a Si dangling bond (backed by one Ge, one O and one Si) with added F near the interface of HfO2/SiO2 on Si0.5Ge0.5(001) strained to Si, 0.4 Å into the Si0.5Ge0.5 from interface 4, the lower (001) face of Si0.5Ge0.5 against SiO2 | HSE06 (remark: one site in one model; the site was built around H, so may be tight; a lower structure may be missing; not checked against measurements) | binding energy (positive if bound) relative to interstitial F 6.6 Å into the Si0.5Ge0.5 (Fermi level at the VBM of Si0.5Ge0.5): 3.35 eV | binding energy (positive if bound) relative to interstitial F 6.6 Å into the Si0.5Ge0.5 (Fermi level at mid-gap of Si0.5Ge0.5): 3.65 eV | binding energy (positive if bound) relative to interstitial F 6.6 Å into the Si0.5Ge0.5 (Fermi level at the CBM of Si0.5Ge0.5): 3.06 eV